Simulation summary

rev-vdW-DF2 gives RuCl2(CO)3 adsorbed on the C2H5-precovered Al-terminated RuAl(100) surface (3.7 C2H5/nm²) (surface cell area 1.07 nm²) (remark: the layer rearranges into a higher form than its reference, and a lower one may exist) a nearest surface Al distance from adsorbate Ru of 2.89 Å, a nearest surface Al distance from adsorbate O of 2.02 Å, a nearest surface Al distance from adsorbate Cl of 2.30 Å, a largest Ru-C bond length inside the adsorbate of 1.94 Å, a largest C-O bond length inside the adsorbate of 1.21 Å and a largest Ru-Cl bond length inside the adsorbate of 2.53 Å.